DFT results

| crystal | symmetry | theory | mean net atomic charge of Mn from Bader analysis [e] | mean net atomic charge of Sn from Bader analysis [e] | mean net atomic charge of O from Bader analysis [e] | mean net atomic charge of Br from Bader analysis [e] |
|---|---|---|---|---|---|---|
| MnSn2O2Br2 | C2/m | r²SCAN+U+rVV10 | 1.41 | 1.35 | -1.35 | -0.71 |